Crystal; Space group; System; Theory; Remark; Activation energy for Ir-vacancy-mediated diffusion at equilibrium under Ir-rich conditions, referenced to the most stable site [eV]; O-rich equilibrium activation enthalpy of diffusion via V_Ir, with its most stable site as the zero of energy [eV]
iridium oxide; P4_2/mnm; Hf solute, element-rich limits at μ_i = μ_i(pure element) or where a vacancy formation energy reaches zero, other compounds neglected; PBEsol on r2SCAN geometries; "the same calculation in r2SCAN missed its lab check; this route is in doubt"; 7.64; 4.98